r²SCAN + T-matrix and Boltzmann transport run on cubic aluminum phosphide, Zn_i, defect charge +2, concentration 1e20 cm⁻³, carrier-phonon scattering not included (remark: this method missed its lab check on dopants that give free carriers; the defect's scattering is probably a little low) finished: avg. phonon-defect relaxation rate 1/τ_def (f = 1 THz) = 0.25 ns⁻¹, avg. phonon-defect relaxation rate 1/τ_def (f = 1.5 THz) = 1.8 ns⁻¹, avg. phonon-defect relaxation rate 1/τ_def (f = 2 THz) = 9.7 ns⁻¹, avg. phonon-defect relaxation rate 1/τ_def (f = 3 THz) = 200 ns⁻¹, avg. phonon-defect relaxation rate 1/τ_def (f = 4 THz) = 120 ns⁻¹, avg. phonon-defect relaxation rate 1/τ_def (f = 6 THz) = 120 ns⁻¹
HSE06 (partly with r²SCAN force constants) + T-matrix and Boltzmann transport run on ZnO (zinc oxide), Sb_Zn, q = +2, S = 1/2, n_def = 1 × 10²⁰ cm⁻³, no scattering by free electrons or holes (remark: the same calculation in r2SCAN missed its lab check on dopants that give free carriers; the defect's scattering is probably a little low; leaves out scattering by the defect's spin or reorientation) finished: avg. phonon-defect relaxation rate 1/τ_def (f = 1.5 THz) = 330 ns⁻¹, avg. phonon-defect relaxation rate 1/τ_def (f = 2 THz) = 100 ns⁻¹, avg. phonon-defect relaxation rate 1/τ_def (f = 3 THz) = 67 ns⁻¹, avg. phonon-defect relaxation rate 1/τ_def (f = 4 THz) = 72 ns⁻¹
HSE06 (partly with r²SCAN force constants) + T-matrix and Boltzmann transport run on ZnInGaO4 [R3m], P on O's site, ordered model, (3 Ga + 1 Zn)-coordinated O site, charge -1, no free-carrier scattering, 1e20 defects/cm³ (remark: the same calculation in r2SCAN missed its lab check on dopants that give free carriers; the defect's scattering is probably a little low; the real, disordered material conducts heat much less well) finished: avg. phonon-defect relaxation rate 1/τ_def (f = 0.5 THz) = 0.17 ns⁻¹, avg. phonon-defect relaxation rate 1/τ_def (f = 1 THz) = 4.4 ns⁻¹
PBEsol (partly with r²SCAN force constants) + T-matrix and Boltzmann transport run on ZnSe (zinc selenide), P_Zn, defect charge +1, concentration 1e20 cm⁻³, carrier-phonon scattering not included (remark: the same calculation in r2SCAN missed its lab check on dopants that give free carriers; the defect's scattering is probably a little low; from a small supercell, whose images affect the defect strongly) finished: avg. phonon-defect relaxation rate 1/τ_def (f = 0.5 THz) = 1.3 ns⁻¹, avg. phonon-defect relaxation rate 1/τ_def (f = 1 THz) = 90 ns⁻¹, avg. phonon-defect relaxation rate 1/τ_def (f = 1.5 THz) = 110 ns⁻¹, avg. phonon-defect relaxation rate 1/τ_def (f = 2 THz) = 44 ns⁻¹, avg. phonon-defect relaxation rate 1/τ_def (f = 3 THz) = 20 ns⁻¹
PBEsol (partly with r²SCAN force constants) + T-matrix and Boltzmann transport run on Si (silicon), Al_i, q = +2, S = 1/2, n_def = 1 × 10²⁰ cm⁻³, no scattering by free electrons or holes (remark: the same calculation in r2SCAN missed its lab check on dopants that give free carriers; leaves out scattering by the defect's spin or reorientation) finished: avg. phonon-defect relaxation rate 1/τ_def (f = 1 THz) = 0.047 ns⁻¹, avg. phonon-defect relaxation rate 1/τ_def (f = 1.5 THz) = 0.31 ns⁻¹, avg. phonon-defect relaxation rate 1/τ_def (f = 2 THz) = 1.4 ns⁻¹, avg. phonon-defect relaxation rate 1/τ_def (f = 3 THz) = 61 ns⁻¹, avg. phonon-defect relaxation rate 1/τ_def (f = 4 THz) = 51 ns⁻¹, avg. phonon-defect relaxation rate 1/τ_def (f = 6 THz) = 70 ns⁻¹
HSE06 (partly with r²SCAN force constants) + T-matrix and Boltzmann transport run on GaN (gallium nitride), Ta_i, defect charge +3, concentration 1e20 cm⁻³, carrier-phonon scattering not included (remark: the same calculation in r2SCAN missed its lab check on dopants that give free carriers; the defect's scattering is probably a little low; rough, as a distortion around the defect is nearly unstable) finished: avg. phonon-defect relaxation rate 1/τ_def (f = 1 THz) = 220 ns⁻¹, avg. phonon-defect relaxation rate 1/τ_def (f = 1.5 THz) = 13 ns⁻¹, avg. phonon-defect relaxation rate 1/τ_def (f = 2 THz) = 14 ns⁻¹, avg. phonon-defect relaxation rate 1/τ_def (f = 3 THz) = 130 ns⁻¹, avg. phonon-defect relaxation rate 1/τ_def (f = 4 THz) = 180 ns⁻¹, avg. phonon-defect relaxation rate 1/τ_def (f = 6 THz) = 150 ns⁻¹
PBEsol (partly with r²SCAN force constants) + T-matrix and Boltzmann transport run on β-gallium oxide [C2/m], Ni_Ga, q = +1 defects on Ga(oct) sites at 1E20/cm³, excl. free-carrier scattering (remark: the same calculation in r2SCAN missed its lab check on dopants that give free carriers; the defect's scattering is probably a little low; the change in the bonds probably reaches beyond the atoms calculated; the longest shear waves are probably too slow) finished: avg. phonon-defect relaxation rate 1/τ_def (f = 1 THz) = 0.18 ns⁻¹
r²SCAN + T-matrix and Boltzmann transport run on InN (indium nitride), Hf_In, defect charge +1, concentration 1e20 cm⁻³, carrier-phonon scattering not included (remark: this method missed its lab check on dopants that give free carriers; the defect's scattering is probably a little low) finished: avg. phonon-defect relaxation rate 1/τ_def (f = 0.5 THz) = 0.0095 ns⁻¹, avg. phonon-defect relaxation rate 1/τ_def (f = 1 THz) = 0.15 ns⁻¹, avg. phonon-defect relaxation rate 1/τ_def (f = 1.5 THz) = 0.70 ns⁻¹, avg. phonon-defect relaxation rate 1/τ_def (f = 2 THz) = 2.1 ns⁻¹, avg. phonon-defect relaxation rate 1/τ_def (f = 3 THz) = 6.1 ns⁻¹, avg. phonon-defect relaxation rate 1/τ_def (f = 4 THz) = 5.6 ns⁻¹
HSE06 (partly with r²SCAN force constants) + T-matrix and Boltzmann transport run on 4H-silicon carbide [P6_3mc], Zn_Si, 4H polytype, silicon h site, -1 charge state with 1 unpaired spin, defect density 1e20 cm⁻³, without electron-phonon scattering (remark: the same calculation in r2SCAN missed its lab check on dopants that give free carriers; the defect's scattering is probably a little low; leaves out scattering by the defect's spin or reorientation; rough, as its electronic state depends on the k-points) finished: avg. phonon-defect relaxation rate 1/τ_def (f = 2 THz) = 0.51 ns⁻¹, avg. phonon-defect relaxation rate 1/τ_def (f = 3 THz) = 3.8 ns⁻¹, avg. phonon-defect relaxation rate 1/τ_def (f = 4 THz) = 33 ns⁻¹, avg. phonon-defect relaxation rate 1/τ_def (f = 6 THz) = 200 ns⁻¹, avg. phonon-defect relaxation rate 1/τ_def (f = 8 THz) = 96 ns⁻¹, avg. phonon-defect relaxation rate 1/τ_def (f = 12 THz) = 110 ns⁻¹
PBEsol (partly with r²SCAN force constants) + T-matrix and Boltzmann transport run on zinc-blende GeSi [F-43m], O_Ge, ordered supercell, q = -1, 1 unpaired electron, off-site O (interstitial–vacancy-like), no phonon–carrier scattering, 1×10²⁰ cm⁻³ (remark: the same calculation in r2SCAN missed its lab check on dopants that give free carriers; leaves out scattering by the defect's spin or reorientation; from a small supercell, whose images affect the defect strongly; the real, disordered material conducts heat much less well; rough, as an atom is too loosely held to be harmonic; the force constants are rough) finished: avg. phonon-defect relaxation rate 1/τ_def (f = 0.5 THz) = 0.15 ns⁻¹, avg. phonon-defect relaxation rate 1/τ_def (f = 1 THz) = 3.2 ns⁻¹, avg. phonon-defect relaxation rate 1/τ_def (f = 1.5 THz) = 38 ns⁻¹, avg. phonon-defect relaxation rate 1/τ_def (f = 2 THz) = 190 ns⁻¹, avg. phonon-defect relaxation rate 1/τ_def (f = 3 THz) = 100 ns⁻¹, avg. phonon-defect relaxation rate 1/τ_def (f = 4 THz) = 110 ns⁻¹
HSE06 (partly with r²SCAN force constants) + T-matrix and Boltzmann transport run on C [Fd-3m], Sr on C's site, charge +1, 3 unpaired electrons, no free-carrier scattering, 1e20 defects/cm³ (remark: the same calculation in r2SCAN missed its lab check on dopants that give free carriers; leaves out scattering by the defect's spin or reorientation; from a small supercell, whose images affect the defect strongly) finished: avg. phonon-defect relaxation rate 1/τ_def (f = 4 THz) = 500 ns⁻¹, avg. phonon-defect relaxation rate 1/τ_def (f = 6 THz) = 350 ns⁻¹, avg. phonon-defect relaxation rate 1/τ_def (f = 8 THz) = 50 ns⁻¹, avg. phonon-defect relaxation rate 1/τ_def (f = 12 THz) = 71 ns⁻¹, avg. phonon-defect relaxation rate 1/τ_def (f = 16 THz) = 150 ns⁻¹, avg. phonon-defect relaxation rate 1/τ_def (f = 24 THz) = 150 ns⁻¹
HSE06 (partly with r²SCAN force constants) + T-matrix and Boltzmann transport run on ZnTe [F-43m], Al on Zn's site, charge +1, no free-carrier scattering, 1e20 defects/cm³ (remark: the same calculation in r2SCAN missed its lab check on dopants that give free carriers; the defect's scattering is probably a little low) finished: avg. phonon-defect relaxation rate 1/τ_def (f = 0.5 THz) = 0.023 ns⁻¹, avg. phonon-defect relaxation rate 1/τ_def (f = 1 THz) = 0.56 ns⁻¹, avg. phonon-defect relaxation rate 1/τ_def (f = 1.5 THz) = 7.9 ns⁻¹, avg. phonon-defect relaxation rate 1/τ_def (f = 2 THz) = 31 ns⁻¹
PBEsol (partly with r²SCAN force constants) + T-matrix and Boltzmann transport run on α-Al2O3 [R-3c], Hf on Al's site, charge -1, no free-carrier scattering, 1e20 defects/cm³ (remark: the same calculation in r2SCAN missed its lab check on dopants that give free carriers; the defect's scattering is probably a little low) finished: avg. phonon-defect relaxation rate 1/τ_def (f = 2 THz) = 9.3 ns⁻¹, avg. phonon-defect relaxation rate 1/τ_def (f = 3 THz) = 320 ns⁻¹, avg. phonon-defect relaxation rate 1/τ_def (f = 4 THz) = 340 ns⁻¹, avg. phonon-defect relaxation rate 1/τ_def (f = 6 THz) = 190 ns⁻¹, avg. phonon-defect relaxation rate 1/τ_def (f = 8 THz) = 210 ns⁻¹, avg. phonon-defect relaxation rate 1/τ_def (f = 12 THz) = 200 ns⁻¹
PBEsol (partly with r²SCAN force constants) + T-matrix and Boltzmann transport run on cubic boron arsenide, Mo_i, N_defect = 1E+20 cm-3, zero defect charge (remark: the same calculation in r2SCAN missed its lab check; from a small supercell, whose images affect the defect strongly; the force constants are rough) finished: avg. phonon-defect relaxation rate 1/τ_def (f = 1.5 THz) = 1.9 ns⁻¹, avg. phonon-defect relaxation rate 1/τ_def (f = 2 THz) = 8.6 ns⁻¹, avg. phonon-defect relaxation rate 1/τ_def (f = 3 THz) = 250 ns⁻¹, avg. phonon-defect relaxation rate 1/τ_def (f = 4 THz) = 150 ns⁻¹, avg. phonon-defect relaxation rate 1/τ_def (f = 6 THz) = 150 ns⁻¹, avg. phonon-defect relaxation rate 1/τ_def (f = 8 THz) = 99 ns⁻¹
PBEsol (partly with r²SCAN force constants) + T-matrix and Boltzmann transport run on bixbyite In2O3 [Ia-3], interstitial Ni, charge +4, no free-carrier scattering, 1e20 defects/cm³ (remark: the same calculation in r2SCAN missed its lab check on dopants that give free carriers; the defect's scattering is probably a little low) finished: avg. phonon-defect relaxation rate 1/τ_def (f = 0.5 THz) = 0.68 ns⁻¹, avg. phonon-defect relaxation rate 1/τ_def (f = 1 THz) = 11 ns⁻¹, avg. phonon-defect relaxation rate 1/τ_def (f = 1.5 THz) = 60 ns⁻¹, avg. phonon-defect relaxation rate 1/τ_def (f = 2 THz) = 260 ns⁻¹, avg. phonon-defect relaxation rate 1/τ_def (f = 3 THz) = 180 ns⁻¹, avg. phonon-defect relaxation rate 1/τ_def (f = 4 THz) = 190 ns⁻¹
r²SCAN + T-matrix and Boltzmann transport run on MgO (magnesium oxide), P_i, defect charge -1, concentration 1e20 cm⁻³, carrier-phonon scattering not included (remark: this method missed its lab check on dopants that give free carriers; the defect's scattering is probably a little low) finished: avg. phonon-defect relaxation rate 1/τ_def (f = 2 THz) = 18 ns⁻¹, avg. phonon-defect relaxation rate 1/τ_def (f = 3 THz) = 160 ns⁻¹, avg. phonon-defect relaxation rate 1/τ_def (f = 4 THz) = 420 ns⁻¹, avg. phonon-defect relaxation rate 1/τ_def (f = 6 THz) = 430 ns⁻¹, avg. phonon-defect relaxation rate 1/τ_def (f = 8 THz) = 240 ns⁻¹, avg. phonon-defect relaxation rate 1/τ_def (f = 12 THz) = 320 ns⁻¹
r²SCAN + T-matrix and Boltzmann transport run on rutile tin dioxide, Co_Sn, neutral charge state, 1 unpaired electron, defect concentration 1 × 10²⁰ cm⁻³ (remark: this method missed its lab check; leaves out scattering by the defect's spin or reorientation) finished: avg. phonon-defect relaxation rate 1/τ_def (f = 1.5 THz) = 0.49 ns⁻¹, avg. phonon-defect relaxation rate 1/τ_def (f = 2 THz) = 1.6 ns⁻¹, avg. phonon-defect relaxation rate 1/τ_def (f = 3 THz) = 19 ns⁻¹, avg. phonon-defect relaxation rate 1/τ_def (f = 4 THz) = 48 ns⁻¹, avg. phonon-defect relaxation rate 1/τ_def (f = 6 THz) = 79 ns⁻¹, avg. phonon-defect relaxation rate 1/τ_def (f = 8 THz) = 87 ns⁻¹